Calculated properties

Ru (0001), bare, reaction Hf(NMe2)4 → Hf(NMe2)3* + NMe2* (Hf(NMe2)4 = tetrakis(dimethylamido)hafnium) at a full inhibitor layer of phenol (bound by phenol → C6H5O* + ½ H2; 2.5 per nm²), less one molecule per cell,, surface cell area 1.57 nm²
functional: optB88-vdW//r2SCAN+rVV10
remark: not checked against measurements; the inhibitors move aside, over an unknown barrier
transition-state level, with the zero of energy at the separated reactants: -0.17 eV
activation barrier from the adsorbed state: 1.03 eV
shift of the transition-state energy by the inhibitor, inhibited less uninhibited surface, each at its best site: 2.40 eV
energy of the adsorbed products relative to the separated reactants: -2.28 eV

Cu (111), bare, reaction [C4H9S]* + TiBr4 → Br* + [C4H9S]TiBr3 at a full inhibitor layer of butanethiol (bound by BuSH → C4H9S* + ½ H2; 6.1 per nm²), less one molecule per cell,, surface cell area 1.48 nm²
functional: optB88-vdW//r2SCAN+rVV10
remark: not checked against measurements; the top may be a constrained point on the way into the layer
transition-state level, with the zero of energy at the separated reactants: 0.43 eV

a-HfO2 (6.7 OH/nm²), reaction [C6H6N]* + LaCp3 → C5H5* + [C6H6N]La(C5H5)2 (LaCp3 = tris(cyclopentadienyl)lanthanum) at a full inhibitor layer of aniline (bound by aniline + OH* → C6H6N* + H2O; 4.2 per nm²), surface cell area 1.19 nm²
functional: ωB97M-V//r2SCAN+rVV10
remark: not checked against measurements; from a constrained structure, not a true saddle; one patch of a glass that a learned potential made; the constraint may raise the top
transition-state level, with the zero of energy at the separated reactants: 1.26 eV
activation barrier from the adsorbed state: 2.40 eV

amorphous SiO2 with 4.1 OH per nm², reaction O-H* + Ru(EtCp)2 → O-Ru(EtCp)* + EtCpH (Ru(EtCp)2 = bis(ethylcyclopentadienyl)ruthenium) at a full inhibitor layer of benzoic acid (bound by PhCOOH + OH* → C7H5O2* + H2O; 3.4 per nm²), less one molecule per cell,, 1.45 nm² cell
functional: optB88-vdW//r2SCAN+rVV10
remark: not checked against measurements; one patch of a glass that a learned potential made; the slab has a lower form
transition-state level, with the zero of energy at the separated reactants: 2.14 eV
activation barrier from the adsorbed state: 3.74 eV
energy of the adsorbed products relative to the separated reactants: 1.47 eV
energy of the separated products relative to the separated reactants: 2.02 eV